formula & system & method & remark & log10 of the Eyring rate constant per bond (s⁻¹) at 80 °C and 1 M preassociated etchant \\
\hline
the aqueous cleavage of the Ge-Si bond of GeH2(OH)-SiH3 (a cluster model of SiGe) by F⁻ with NH4⁺ & 3 further explicit waters, etchant at 1 mol/L, its parts already together, associative path & r²SCAN-D4/SMD//B3LYP-D4 & this method missed its lab check; the change with temperature is unreliable; ωB97M-V's barriers for Ge and SiGe are far above those from measured etch rates & -8.7 \\